First-principles data

| Crystal | Symmetry | System | Theory | Result |
|---|---|---|---|---|
| monoclinic In2Ga4PAs5 | Pm | (001) biaxial strain, ε = +1.6% | PBE | lattice parameter a 7.298 Å; unit-cell edge length b 4.209 Å; cell length c 10.05 Å; crystal density 4.917 g/cm^3; mean NN distance 2.495 Å; shortest As–X distance (X in the first shell) 2.476 Å |
| Mg2ZrSnS6 | R3 | - | PBE | crystal density 3.462 g/cm^3; mean NN distance 2.543 Å; lattice parameter a 6.510 Å; cell length c 17.68 Å; avg. NN distance at the Sn site (6 neighbors) 2.603 Å |
| orthorhombic Ta2Nb3C2N3 | Amm2 | - | SevenNet-0 (machine-learned potential) | K0 286 GPa |
| rhombohedral ScInN2 | R-3m | - | PBEsol | K0 191 GPa |